DFT results

PET-MAD-S 1.6 (machine-learned potential) gives the Fr-Rb-Cu-Ag compound Fr<sub>3</sub>RbCu<sub>3</sub>Ag (Fmmm) a bulk modulus of 13 GPa.
PET-OMAD-S+D3(BJ) (machine-learned potential) predicts that LiAgAl2S4 (I-4) has a bulk modulus of 62 GPa.
PET-OMat-S (machine-learned potential) predicts that lanthanum scandium palladium antimonide (La<sub>2</sub>ScPd<sub>4</sub>Sb<sub>3</sub>) (P-4m2) has a bulk modulus of 86 GPa.
PET-OMat-S (machine-learned potential) gives ordered MgSc<sub>2</sub>Sn<sub>0.5</sub>Si<sub>1.5</sub> (Amm2) a bulk modulus of 81 GPa.
r²SCAN gives the Hf-W-Al compound Hf<sub>2</sub>WAl<sub>3</sub> (R-3m) a bulk modulus of 154 GPa.
PBEsol predicts that titanium telluride (Ti<sub>3</sub>Te) (Pm-3n) has a bulk modulus of 129 GPa.
SevenNet-l3i5 (machine-learned potential) gives Mn6AlGa2B6 (C2/m) a bulk modulus of 241 GPa.
PET-OMat-S (machine-learned potential) gives the Co-Pt-Zn compound CoPt<sub>4</sub>Zn (P4/mmm) a bulk modulus of 201 GPa.